{"formula": "glassy In0.1Ge0.38Se0.52", "xc": "r2SCAN+rVV10", "remark": "a learned potential made the glass; this method failed its lab check; its conductivities tend to be low", "Allen–Feldman thermal conductivity κ_AF at T = 600 K [W m-1 K-1]": 0.211}
{"formula": "glassy Ge0.17Sb0.18Te0.65", "xc": "r2SCAN+rVV10", "remark": "a learned potential made the glass; this method failed its lab check; its conductivities tend to be low", "Allen–Feldman thermal conductivity κ_AF at T = 600 K [W m-1 K-1]": 0.156}
{"formula": "glassy SiAlOxNy (Si:Al = 79:21, O:N = 87:13)", "xc": "r2SCAN+rVV10", "remark": "a learned potential made the glass; the cells have voids; this method failed its lab check; its conductivities tend to be low", "Allen–Feldman thermal conductivity κ_AF at T = 600 K [W m-1 K-1]": 1.19}
{"formula": "glassy Al0.51Hf0.49O1.745", "xc": "r2SCAN+rVV10", "remark": "a learned potential made the glass; this method failed its lab check; its conductivities tend to be low", "Allen–Feldman thermal conductivity κ_AF at T = 600 K [W m-1 K-1]": 1.10}
{"formula": "glassy Sb0.57Se0.43", "xc": "r2SCAN+rVV10", "remark": "a learned potential made the glass; this method failed its lab check; its conductivities tend to be low", "Allen–Feldman thermal conductivity κ_AF at T = 100 K [W m-1 K-1]": 0.161, "Allen–Feldman thermal conductivity κ_AF at T = 150 K [W m-1 K-1]": 0.170, "Allen–Feldman thermal conductivity κ_AF at T = 200 K [W m-1 K-1]": 0.173, "Allen–Feldman thermal conductivity κ_AF at T = 250 K [W m-1 K-1]": 0.175, "Allen–Feldman thermal conductivity κ_AF at T = 400 K [W m-1 K-1]": 0.177, "Allen–Feldman thermal conductivity κ_AF at T = 500 K [W m-1 K-1]": 0.178}
{"formula": "amorphous Sn67In24Zn9 oxide", "xc": "r2SCAN+rVV10", "remark": "a learned potential made the glass; this method failed its lab check; its conductivities tend to be low", "Allen–Feldman thermal conductivity κ_AF at T = 100 K [W m-1 K-1]": 0.434, "Allen–Feldman thermal conductivity κ_AF at T = 150 K [W m-1 K-1]": 0.577, "Allen–Feldman thermal conductivity κ_AF at T = 200 K [W m-1 K-1]": 0.677, "Allen–Feldman thermal conductivity κ_AF at T = 250 K [W m-1 K-1]": 0.747, "Allen–Feldman thermal conductivity κ_AF at T = 400 K [W m-1 K-1]": 0.856, "Allen–Feldman thermal conductivity κ_AF at T = 500 K [W m-1 K-1]": 0.889}
{"formula": "a-In2O3–ZnO–Ga2O3–Al2O3 (21.9 mol% In2O3, 43.8 mol% ZnO, 20.3 mol% Ga2O3, 14.1 mol% Al2O3)", "xc": "r2SCAN+rVV10", "remark": "a learned potential made the glass; this method failed its lab check; its conductivities tend to be low", "Allen–Feldman thermal conductivity κ_AF at T = 600 K [W m-1 K-1]": 0.892}
{"formula": "glassy In0.17As0.21Se0.56S0.06", "xc": "r2SCAN+rVV10", "remark": "a learned potential made the glass; this method failed its lab check; its conductivities tend to be low", "Allen–Feldman thermal conductivity κ_AF at T = 100 K [W m-1 K-1]": 0.148, "Allen–Feldman thermal conductivity κ_AF at T = 150 K [W m-1 K-1]": 0.158, "Allen–Feldman thermal conductivity κ_AF at T = 200 K [W m-1 K-1]": 0.162, "Allen–Feldman thermal conductivity κ_AF at T = 250 K [W m-1 K-1]": 0.164, "Allen–Feldman thermal conductivity κ_AF at T = 400 K [W m-1 K-1]": 0.167, "Allen–Feldman thermal conductivity κ_AF at T = 500 K [W m-1 K-1]": 0.167}
{"formula": "glassy Al0.55Si0.26P0.19O1.82", "xc": "r2SCAN+rVV10", "remark": "a learned potential made the glass; this method failed its lab check; its conductivities tend to be low", "Allen–Feldman thermal conductivity κ_AF at T = 100 K [W m-1 K-1]": 0.454, "Allen–Feldman thermal conductivity κ_AF at T = 150 K [W m-1 K-1]": 0.656, "Allen–Feldman thermal conductivity κ_AF at T = 200 K [W m-1 K-1]": 0.802, "Allen–Feldman thermal conductivity κ_AF at T = 250 K [W m-1 K-1]": 0.910, "Allen–Feldman thermal conductivity κ_AF at T = 400 K [W m-1 K-1]": 1.10, "Allen–Feldman thermal conductivity κ_AF at T = 500 K [W m-1 K-1]": 1.16}
{"formula": "glassy Ge0.14As0.26S0.6", "xc": "r2SCAN+rVV10", "remark": "a learned potential made the glass; this method failed its lab check; its conductivities tend to be low", "Allen–Feldman thermal conductivity κ_AF at T = 600 K [W m-1 K-1]": 0.198}
{"formula": "amorphous In48Ga32Sn20 oxide", "xc": "r2SCAN+rVV10", "remark": "a learned potential made the glass; this method failed its lab check; its conductivities tend to be low", "Allen–Feldman thermal conductivity κ_AF at T = 600 K [W m-1 K-1]": 0.903}
{"formula": "glassy Zn0.58Ga0.22W0.2O1.51", "xc": "r2SCAN+rVV10", "remark": "a learned potential made the glass; this method failed its lab check; its conductivities tend to be low", "Allen–Feldman thermal conductivity κ_AF at T = 600 K [W m-1 K-1]": 0.680}
{"formula": "glassy Hf0.59Ti0.31Si0.1O2", "xc": "r2SCAN+rVV10", "remark": "a learned potential made the glass; this method failed its lab check; its conductivities tend to be low", "Allen–Feldman thermal conductivity κ_AF at T = 100 K [W m-1 K-1]": 0.372, "Allen–Feldman thermal conductivity κ_AF at T = 150 K [W m-1 K-1]": 0.531, "Allen–Feldman thermal conductivity κ_AF at T = 200 K [W m-1 K-1]": 0.655, "Allen–Feldman thermal conductivity κ_AF at T = 250 K [W m-1 K-1]": 0.749, "Allen–Feldman thermal conductivity κ_AF at T = 400 K [W m-1 K-1]": 0.906, "Allen–Feldman thermal conductivity κ_AF at T = 500 K [W m-1 K-1]": 0.957}
{"formula": "glassy Al0.58Si0.42O1.71", "xc": "r2SCAN+rVV10", "remark": "a learned potential made the glass; this method failed its lab check; its conductivities tend to be low", "Allen–Feldman thermal conductivity κ_AF at T = 600 K [W m-1 K-1]": 1.36}
{"formula": "amorphous B37H32N31 at 2.618 g/cm³", "xc": "r2SCAN+rVV10", "remark": "a learned potential made the glass; the glass is under strong stress; this method failed its lab check; its conductivities tend to be low", "Allen–Feldman thermal conductivity κ_AF at T = 100 K [W m-1 K-1]": 0.438, "Allen–Feldman thermal conductivity κ_AF at T = 150 K [W m-1 K-1]": 0.792, "Allen–Feldman thermal conductivity κ_AF at T = 200 K [W m-1 K-1]": 1.13, "Allen–Feldman thermal conductivity κ_AF at T = 250 K [W m-1 K-1]": 1.42, "Allen–Feldman thermal conductivity κ_AF at T = 400 K [W m-1 K-1]": 2.05, "Allen–Feldman thermal conductivity κ_AF at T = 500 K [W m-1 K-1]": 2.30}
{"formula": "glassy In0.7Mg0.3O1.35", "xc": "r2SCAN+rVV10", "remark": "a learned potential made the glass; this method failed its lab check; its conductivities tend to be low", "Allen–Feldman thermal conductivity κ_AF at T = 600 K [W m-1 K-1]": 0.939}